Simulation summary

Formula & Space group & System & Theory & Result \\
\hline
monoclinic HfTiO$_4$ & C2/m & - & rev-vdW-DF2 & conduction-band effective mass 0.83 m_0 \\
monoclinic Y$_2$ZrO$_5$ & C2/c & ε$_{biax}$ = +2.25% in the (001) plane & PBEsol & maximum distance from Zr to its first-shell neighbors 2.155 angstrom; strain perpendicular to the (001) plane -2.349 % \\